Simulation summary

Within HSE06 on r²SCAN geometries, an O atom (bonded to 3 Ga; 2.68 Å from the defect) (the lower in coupling of 2 such) at an O vacancy holding one H (charge -1; as H on metal; the missing O was bonded to 3 Ga; nearest metals Ga at 1.1 Å, Ga at 1.6 Å, Ga at 2.5 Å, Ga at 3.1 Å and Ga at 3.4 Å) in amorphous Ga₂O₃ (remark: such values missed their lab check; a learned potential made the glass; metals trap two of the electrons, and in HSE06 such forms are almost never as stable as charge +1) is found to have a quadrupole coupling C_Q of ¹⁷O of -6.29 MHz.
An O atom (bonded to 1 In and 2 Ga; 2.70 Å from the defect) at an O vacancy (charge 0; the missing O was bonded to 2 In and 1 Ga; nearest metals Ga at 1.8 Å, In at 1.8 Å, In at 2.7 Å, Ga at 2.9 Å and Zn at 3.3 Å) in low-density amorphous InGaZnO₄ (5.53 g/cm³) was studied in LAK on r²SCAN geometries (remark: such values missed their lab check; a learned potential made the glass), where its quadrupole coupling C_Q of ¹⁷O equals 4.83 MHz.
Within rev-vdW-DF2//r²SCAN+rVV10, MeSO3H adsorbed on amorphous HfO2 with 6.7 OH per nm² (coverage 0.84 per nm², reacted: split into CH3SO3 (on Hf) and H (on O), 1 O-H bond opened) (remark: not checked against measurements; one small patch, and a learned potential made the glass; other products may be lower) is found to have a reactive adsorption energy from the gas (negative if exothermic) of -1.95 eV.
the reaction 7/2 NiSi(s) + SiH3N(CH3)2(g) → 7/4 Ni2Si(s) + 1/4 Si3N4(s) + 2 SiC(s) + 9/2 H2(g) was studied in RPBE//rev-vdW-DF2 (remark: not checked against measurements), where its electronic reaction energy equals -0.45 eV, its reaction free energy with each gas at 1 bar (200 °C) equals -2.72 eV, its reaction free energy with each gas at 1 bar (300 °C) equals -3.05 eV and its reaction free energy with each gas at 1 bar (400 °C) equals -3.38 eV.
P substituting for Si at the Σ11 (113)[1-10] symmetric tilt grain boundary in fluorite CoSi2 (one solute atom per 0.94 nm²) was studied in RPBE (remark: not checked against measurements), where its segregation energy from a substitutional site in bulk CoSi2 (negative if bound) (most stable site) equals -0.26 eV.
A C atom (in C2H6Al; bonded to 3 H and Al, and to W of the surface) of reacted AlMe2Cl (split into C2H6Al (on W) and Cl (on W)) on bare W(110) (coverage 0.88 per nm²) was studied in r²SCAN on r²SCAN+rVV10 geometries (remark: other products may be lower), where its Bader charge of C (ground state) equals -0.74 e, its Bader charge of C (with the core hole, counting its charge) equals -1.40 e and its adsorbate's gain of Bader electrons with the core hole (which overstates the charge transfer) equals 0.67.
Within DFT-LDA, TiO₂ in the rutile structure with Al on 2 of the Ti sites and 1 O site left vacant in 16 formula units (lowest arrangement found, (001) film at -2% biaxial strain, space group Fmm2, the ideal rutile cell's axes a ≤ b, single domain at 0 K and fixed strain) (remark: the same calculation in r2SCAN+rVV10 missed its lab check; the rutile cell can't hold a distortion that may lower it; functionals disagree over twofold along one direction; functionals disagree on whether it's polar; the cell is polar, so this may be a frozen ferroelectric's response; undoped rutile TiO2 comes out much too soft) is found to have a lowest principal static permittivity of 58.2, a middle principal static permittivity of 73.1 and a highest principal static permittivity of 270.
The model's 40 As atoms bonded to two Al and two In in the In0.5Al0.5As in a stack of fully strained In₀.₅Al₀.₅As epilayer on In₀.₅Ga₀.₅As(001) was studied in PBEsol on HSE06 geometries (remark: atoms' shifts narrowly missed their lab check; one small model of the interface; the alloy is an ordered stand-in; includes this model's interface dipole), where its mean initial-state As 3d binding-energy shift (relative to the mean line inside the In0.5Ga0.5As) equals -0.17 eV, its lowest initial-state As 3d binding-energy shift (relative to the mean line inside the In0.5Ga0.5As) equals -0.17 eV and its highest initial-state As 3d binding-energy shift (relative to the mean line inside the In0.5Ga0.5As) equals -0.17 eV.
Within r²SCAN + SOC + a Boltzmann size-effect model, Ru₂Sc (P6₃/mmc) (averaged over orientations, single crystal with fully diffuse surfaces) (remark: not checked against measurements; its bulk resistivity comes from a calculation that missed its lab check) is found to have a square-wire resistivity at 295 K (5 nm wide) of 97.8 μΩ cm, a square-wire resistivity at 295 K (10 nm wide) of 85.3 μΩ cm, a square-wire resistivity at 295 K (20 nm wide) of 79.4 μΩ cm and a square-wire resistivity at 295 K (50 nm wide) of 76.0 μΩ cm.
a-HfO₂/a-In₃GaZn₂O₈ interface with a nearby oxygen vacancy (2.0 Å into the amorphous HfO2 from interface 1, at a site bonded to 2 Hf + 1 Zn) was studied in HSE06 hybrid DFT (remark: one site in one model; the carrier is trapped on other atoms nearby), where its net spin moment (charge state +1) equals 1 μB, its shortest distance across the vacancy, Zn-Hf (charge state +1) equals 3.54 Å and its largest Hirshfeld spin of one atom, on In (charge state +1) equals 0.33 μB.
Within transition-state theory on HSE06-D3(BJ)//r²SCAN+rVV10, the reaction N-H* + HfCl4 → N-HfCl3* + HCl on AlN(0001) with θ(NH₂) = 0.75 and θ(NH₃) = 0.25 per top-layer Al atom (1.00 nm² cell, gas at 10 Pa) (remark: r2SCAN+rVV10 missed its lab check on sticking probabilities; the polar slab has an unscreened field) is found to have a Arrhenius activation energy of the reaction from the adsorbed state (250 °C) of 0.90 eV, a log10 of the rate constant of the reaction from the adsorbed state in s⁻¹ (250 °C) of 4.7, a log10 of the reverse rate constant in s⁻¹ (250 °C) of 5.8 and a log10 of the reaction probability per collision (250 °C) of 0.0.
the reaction Ru(cymene)* + O* → Ru* + cyclo[C(CH(CH3)2)CH(O)CHC(CH3)CHCH]* on Ru(0001) (cymene: p-cymene) was studied in harmonic transition-state theory on RPBE//rev-vdW-DF2 (remark: the saddle is only one stage's, and another may be higher; DFT didn't follow the whole path), where its log10 of the forward rate constant in s⁻¹ (200 °C, per site at unit coverages) equals -18.1, its log10 of the forward rate constant in s⁻¹ (300 °C, per site at unit coverages) equals -12.9, its log10 of the forward rate constant in s⁻¹ (400 °C, per site at unit coverages) equals -9.3 and its log10 of the backward rate constant in s⁻¹ (300 °C, per site at unit coverages) equals 6.9.
Within RPBE//r²SCAN+rVV10, the reaction Zr* + 4 F* + 2 Al(CH3)3(g) → Zr vacancy + ZrF2(CH3)2(g) + 2 AlF(CH3)2(g) at a top Zr atom (originally bonded to 6 F) on β-ZrF4(-111) (1.80 nm² cell) (remark: r2SCAN+rVV10 missed its lab check on which materials etch) is found to have an overall reaction energy per atom removed of 1.15 eV.
The removal of one surface atom as MoF6(g) on Mo(110) surface carrying 14.3 adsorbed fluorine atoms per nm², with no termination before adsorption (0.84 nm² cell) was studied in RPBE//r²SCAN+rVV10 (remark: not checked against measurements; an upper bound), where its removal energy (at the easiest site found, with any ligands taken from the surface) equals 4.47 eV.
Platinum at an interstitial site in ferroelectric orthorhombic zirconia was studied in r²SCAN with HSE06 band edges (remark: a lower state may be missing; the guest may have taken a host atom's site; spin-orbit coupling matters here, and is left out; less sure for a partly filled d or f shell; the host's gap may be too narrow), where its transition level above valence band (0/-2) equals 3.61 eV and its transition level below conduction band (0/-2) equals 1.89 eV.
Within ωB97M-V//r²SCAN+rVV10, the reaction Ru(C5H5)* + H2 → RuH(C5H5)* + H* (with that H on an atom that held the fragment) on amorphous SiO2 with 4.1 OH per nm², carrying the product of O-H* + RuCp2 → O-Ru(C5H5)* + CpH (1.45 nm² cell) (remark: not checked against measurements; one patch of a glass that a learned potential made; the precursor's own reaction is doubtful; the slab has a lower form) is found to have an activation barrier (from the adsorbed state) of 1.03 eV, a transition-state energy (relative to the separated reactants) of 0.63 eV and a reaction energy (from the separated reactants to the adsorbed products) of 0.44 eV.
isolated K atom on substrate-free 1T-HfSe₂ single layer with a cross-layer Se vacancy pair on nearest-neighbour top and bottom sites (at the transition state for passing through) was studied in r²SCAN+rVV10, where its distance from the sheet's mid-plane equals 0.10 Å, its Bader charge of K equals 0.79 e, its shortest K-Se distance equals 3.10 Å, its shortest K-Hf distance equals 3.49 Å and its deformation energy of the sheet equals 2.08 eV.
The Si-Cl pair (Si on Cu's site and Cl on Cu's site) in Cu (Fm-3m) (108-site supercell) was studied in r2SCAN meta-GGA (remark: not checked against measurements; only an order of magnitude, with no vibrational entropy), where its log10 of the equilibrium pairing constant (the pairs' concentration over the product of the lone atoms', all per host atom, in dilute solution at 100 °C) equals 1.8 and its log10 of the equilibrium pairing constant (the pairs' concentration over the product of the lone atoms', all per host atom, in dilute solution at 400 °C) equals 1.4.
the reaction HCl + InCl₂(NH₂)(H₂O) → NH₃ + InCl₃(H₂O) in aqueous solution (undissociated molecules at 1 mol/L in pure water, no explicit solvent) was studied in ωB97M-V/SMD//B3LYP-D4 (remark: checked against only a few measurements), where its Gibbs energy of reaction at 25 °C equals -38.1 kJ/mol and its electronic energy of reaction equals -42.4 kJ/mol.
Within r²SCAN+rVV10//rev-vdW-DF2, an adlayer of NO on Si-terminated hexagonal MoSi2(10-11) (1.07 nm² cell) (remark: not checked against measurements; the surface itself rearranges; may be too high, as it was run without spin) is found to have a mean adsorption energy per adsorbate (negative if bound) (8.4 per nm²) of -1.95 eV.
Within r2SCAN meta-GGA, interstitial C at the metastable form of the coincidence interface of Si-terminated NiSi2(111) with N-terminated TiN(111) (one solute atom per 0.88 nm², matched at 7:12 surface cells, rotated by 10.9°, TiN strained by -2.8% and -2.8%) (remark: this method missed its lab check; an idealized interface, with no sites tried inside the TiN; the clean interface may be only metastable; the conductor would break within itself first; the fracture surfaces are metastable) is found to have a Rice-Wang change in the work of separation per solute atom (negative if embrittling) (solute on the TiN fracture surface) of -1.01 eV and a change in the work of separation per area (solute on the TiN fracture surface) of -0.18 J/m².
A surface O atom (bonded to Ir, and to C and Si of the adsorbate; 1.1 Å above the adsorbate-free surface's top heavy atom) beside reacted SiMe3(NMe2) (split into C4H12NSi (on Ir and O) and CH3 (on O)) on Ir(111)-(2×2) with 0.25 ML of O in fcc sites (coverage 0.98 per nm²) was studied in r²SCAN ΔSCF on r²SCAN+rVV10 geometries (remark: its lab check passed, but had no case like this; other products may be lower), where its core-level O 1s binding energy (from the Fermi level, calibrated to one measured line) equals 532.42 eV.
a pair of neutral Br and Rb atoms in vacuum (lowest electronic state found, spin-unrestricted) was studied in scalar-relativistic CCSD(T) (remark: unlike r2SCAN's), where its net number of unpaired spins (1.2 Å apart) equals 0.00.
Within harmonic transition-state theory on RPBE//rev-vdW-DF2, the reaction Ti(CH3CH(CH2)CH3)Br3* + H* → TiBr3* + CH3CH(CH3)CH3* on Al-terminated γ-TiAl(110) (remark: a much lower path may exist) is found to have a log10 of the forward rate constant in s⁻¹ (200 °C, per site at unit coverages) of 2.3, a log10 of the forward rate constant in s⁻¹ (300 °C, per site at unit coverages) of 4.3 and a log10 of the forward rate constant in s⁻¹ (400 °C, per site at unit coverages) of 5.7.